[r2SCAN] Zn2AgZr [Fm-3m, cubic], (110) surface plane, 9.0 Å thick layer: work function Φ = 4.32 eV
[PBEsol] ZnNiPtHf [I-4m2, tetragonal], (100) surface plane, 9.9 Å thick layer: density of states within about 0.2 eV of the Fermi energy = 0.650 states/eV per atom
[PBEsol] Cu15Ni4Rh [P4/mmm, tetragonal]: compression modulus = 186 GPa
[r2SCAN] Ga2Ru [Fddd, orthorhombic], lead on the gallium site, 1 out of 32: a = 4.760 Å, cell parameter along the b axis = 8.243 Å, lattice parameter c = 8.714 Å, mean dopant-site bond length (CN = 10) = 2.785 Å, lattice volume change on a per-atom basis = 1.787 %
[PBEsol] Hg5S3Se2 [C2, monoclinic], (100) surface plane, 4.7 Å thick layer: ionization potential (IP) = 5.73 eV
[PBEsol] RuRh3 [P63/mmc], (0001) surface, 8.6 Å film: density of states within about 0.2 eV of the Fermi energy = 1.480 states/eV per atom
[r2SCAN] Y2TeSe [P6_3/mmc, hexagonal], (11-20) surface plane, 8.2 Å thick layer: density of states within about 0.2 eV of the Fermi energy = 0.651 states/eV per atom
[HSE06] Tl3AgTe2 [P2_1/c, monoclinic], mercury on the thallium site (12-fold site), 1 out of 12: computed widest band gap in the vicinity of the Fermi level = 0.826 eV, computed HOMO-LUMO energy gap ΔEHL = 0.000 eV
[PBEsol] EuLiPSe4 [Ama2, orthorhombic], neutral lithium-on-phosphorus antisite defect, 28-atom simulation cell: average outward movement of the atoms coordinating the defect site = 0.259 Å, maximum atomic displacement in the host lattice = 1.161 Å
[PET-MAD-S 1.6+D3(BJ) (machine-learned potential)] HgCu2SiTe4 [Pmn2_1, orthorhombic]: average volume per atom = 27.6 Å³/atom
[mTASK] BeZnS2 [Pmc21]: computed smallest direct gap = 5.075 eV
[r2SCAN] BaSrGe2N4 [I-4]: conduction-band effective mass = 0.32 m0
[r2SCAN] Al2Ga3InAs2Sb4 [P1, triclinic]: conduction-band effective mass = 0.05 m0
[HSE06] ZnCa2O3 [Immm, orthorhombic], (001) surface plane, 14.5 Å thick layer: computed smallest direct gap = 2.512 eV
[TM] Rb2NaTlF6 [Fm-3m], In substituting for Tl, 1 in 4 (remark: doubtful: it includes the strain energy of another functional's geometry): energy of substitution = -2.99 eV
[PET-MAD-S 1.6 (machine-learned potential)] Al3Cu2Ag3 [P3m1, trigonal]: lowest optical phonon frequency at Γ (imaginary shown as negative) = 36.94 1/cm